Crystal & Space group & System & Theory & Result & experiment \\
\hline
MnO2 & I4/m & - & r²SCAN+U+rVV10 & enthalpy of formation -1.8 eV/atom & MnO2 (phase not stated): formation enthalpy -518 kJ/mol, or -1.79 eV/atom (298 K) \\
baddeleyite (ZrO₂) & - & N(O) & the study of a defect (r²SCAN, along one configuration coordinate) & HR factor of the defect 18.0; acceptor-related photoluminescence bandwidth (room temperature) 0.618 eV & - \\
V₆Si₅ & Ibam & - & GGA-PBEsol & magnetic moment per atom 0.0 Bohr magnetons per atom & - \\
SrCaMgB₂O₆(010) surface & Cm & - & r²SCAN & surface energy γ 1.7 J m-2 & - \\